DFT results

When the Si(V) defect in zircon scandium orthovanadate (growth conditions giving the lowest defect formation energy) is calculated with r2SCAN with HSE06 band edges (remark: further charges may be stable), the formation energy with Fermi level at valence band top (charge +1) is 2.45 eV, the formation energy with Fermi level at valence band top (charge 0) is 1.97 eV and the formation energy with Fermi level at valence band top (charge -1) is 3.03 eV.
We ran r2SCAN+rVV10 with HSE06 band edges on the Gd(Sn) defect in ordered Sn₀.₁₂₅Ge₀.₈₇₅Te in R3m (growth conditions giving the lowest defect formation energy) (remark: further charges may be stable) and found that its formation energy with Fermi level in mid gap is 1.10 eV.
When Ni₆RhPt in P4/mmm is calculated with r2SCAN + SOC, the magnetic anisotropy constant is 2.34 MJ/m³, the magnetic anisotropy energy is 0.20 meV per magnetic atom, the magnetic anisotropy field is 7.3 T, the magnetic hardness parameter is 2.13 and the bound on the energy product is 128 kJ/m³.
When RuGe in Pm3̄m is calculated with r2SCAN, the lowest plasmon is 20.62 eV.
We ran r2SCAN on YPt₃Al₉ in R32 and found that its mean Bader charge (Pt) is -4.93 e.
We ran r2SCAN on Rb3LiMn2Br9 in P-3m1 and found that its spin wave stiffness is 180 meV Å² and its exchange stiffness is 1.5 pJ/m.
When CsIrWO6 in Imma is calculated with r2SCAN, the quadrupole coupling size (Ir) is 631 MHz and the highest NQR line (Ir) is 327 MHz.
We ran r2SCAN with HSE06's shift on glassy S₀.₆₂Sb₀.₃₈ and found that its calculated Tauc gap is 2.031 eV and its refractive index at 1550 nm is 2.620.
We ran r2SCAN + SOC on ScNiRhAu in Pmmm and found that its orbital moments (spins along b, Rh) is 0.009 μB, its orbital moments (spins along c, Ni) is 0.032 μB and its orbital moments (spins along c, Rh) is 0.016 μB.
When Sc₄RhAg in F4̄3m is calculated with r2SCAN, the electrons outside the atoms per formula unit is 0.31.
We ran r2SCAN+rVV10 on TlGdS₂ in R3̄m and found that its widest phonon gap is 34 cm-1.
We ran r2SCAN with HSE06 band edges on the K(Ba) defect in Ba₃Sr₄O₇ in Immm (4i site at (0, 0, 0.15), under the growth conditions most favorable for the defect) and found that its formation energy with Fermi level in mid gap is -0.72 eV.
We ran r2SCAN on Nb₅In in P4/mmm and found that its lowest plasmon is 14.51 eV and its width of hyperbolic range is 0.00 eV.
We ran HSE06 + SOC on Ta₃Ru₅B₂ in P4/mbm and found that its undoped Seebeck coefficient (a, 300 K) is 14 μV/K, its undoped Seebeck coefficient (a, 600 K) is 28 μV/K and its undoped Seebeck coefficient (c, 300 K) is -8 μV/K.
When TeSe₅ in C2 is calculated with r2SCAN+rVV10, the rms displacement at 298 K (Te, a) is 0.125 Å and the rms displacement at 298 K (Se, a) is 0.139 Å.
When the 197Au Mössbauer spectrum of Sr₂Pd₄AuAs₃ in P4̄m2 is calculated with r2SCAN, the quadrupole splitting (Au) is 1.13 mm/s, the field gradient Vzz (Au) is 10.6 ×10²¹ V/m² and the field gradient's asymmetry (Au) is 0.00.
We ran r2SCAN on the 197Au Mössbauer spectrum of Sc₄Ag₃Au₂ in P3̄m1 and found that its quadrupole splitting (Au) is 1.31 mm/s, its field gradient Vzz (Au) is 12.3 ×10²¹ V/m² and its field gradient's asymmetry (Au) is 0.00.
When Ag₂AuPS₄ in Fmm2 is calculated with r2SCAN, the field gradient's asymmetry (Ag) is 0.13, the field gradient Vzz (Au) is -39.4 ×10²¹ V/m², the field gradient's asymmetry (Au) is 0.62, the quadrupole coupling size (Au) is 522 MHz and the highest NQR line (Au) is 277 MHz.
When La₂RuPt₃Ge₄ in P4̄m2 is calculated with r2SCAN, the field gradient Vzz (Ru) is -4.20 ×10²¹ V/m².
We ran r2SCAN on Fe₅Ir in P4/mmm and found that its field gradient Vzz (Ir) is -0.68 ×10²¹ V/m², its field gradient's asymmetry (Ir) is 0.00, its quadrupole coupling size (Ir) is 13.4 MHz and its highest NQR line (Ir) is 6.69 MHz.
We ran HSE06 + SOC on n-type carriers in MgS (magnesium sulphide) in R3m and found that its Seebeck coefficient at 600 K (doping 1e+18 per cm³) is -414 μV/K and its Seebeck coefficient at 600 K (doping 1e+20 per cm³) is -74 μV/K.
We ran r2SCAN on Y₂AuGa₃ in Fmmm and found that its field gradient Vzz (Au) is 35.4 ×10²¹ V/m², its field gradient's asymmetry (Au) is 0.04, its quadrupole coupling size (Au) is 469 MHz and its highest NQR line (Au) is 234 MHz.
We ran r2SCAN + SOC on WMnP₂ in P6₃/mmc and found that its orbital moments (spins along c, Mn) is 0.096 μB, its orbital moments (spins along c, P) is 0.002 μB, its orbital moments (spins along a, Mn) is 0.044 μB and its orbital moments (spins along a, P) is 0.002 μB.
When Sc₅O₂ in C2/c is calculated with r2SCAN, the plasma frequency is 0.88 eV, the rms Fermi velocity is 2.05 ×10⁵ m/s, the resistivity times mean free path is 141 ×10⁻¹⁶ Ω m², the lowest plasma frequency is 0.83 eV, the highest plasma frequency is 0.91 eV and the resistivity times mean free path along best axis is 136 ×10⁻¹⁶ Ω m².
When Y₂Ni₃RhP₄ in P4̄m2 is calculated with r2SCAN, the universal anisotropy index is 0.69.
We ran r2SCAN on ZrCr2 on F-terminated diamond(110) and found that its interface energy is -4.77 J/m².
We ran r2SCAN on LaAuSi3 in P2/m and found that its quadrupole coupling size (Au) is 195 MHz and its highest NQR line (Au) is 98.0 MHz.
When the S(As) defect in IrAs₃ (iridium triarsenide) in Im3̄ is calculated with HSE06, the transition level above valence band (+1/0) is 0.01 eV, the transition level below conduction band (+1/0) is 0.74 eV, the transition level above valence band (0/-1) is 0.13 eV and the transition level below conduction band (0/-1) is 0.63 eV.
When the Ba(Y) defect in Ba₂YTaO₆ (barium yttrium tantalate) in Fm3̄m (growth conditions giving the lowest defect formation energy) is calculated with r2SCAN with HSE06 band edges (remark: further charges may be stable; The perfect crystal gains by a distortion that a defect or a carrier set off in another calculation, so it is probably unstable at 0 K, and these numbers are for the undistorted form), the formation energy with Fermi level in mid gap is 0.50 eV.
When hole-type charge carriers in SiTe₂ (silicon ditelluride) in P2₁/c is calculated with HSE06 + SOC, the highest power factor over relaxation time (300 K) is 8.7 ×10¹⁰ W/(m K² s) and the highest power factor over relaxation time (600 K) is 22 ×10¹⁰ W/(m K² s).
When interstitial Hg in MgHg3S4 in P-43m (in the growth that favours it most) is calculated with r2SCAN+rVV10 with HSE06 band edges (remark: further charges may be stable), the formation energy with Fermi level at valence band top (charge +2) is -1.03 eV, the formation energy with Fermi level at valence band top (charge +1) is 0.31 eV and the formation energy with Fermi level at valence band top (charge 0) is 1.67 eV.
We ran r2SCAN+rVV10 shifted to the HSE06 gap on C₁₆H₁₆N₄O in P1̄ and found that its Abbe number is 8.5.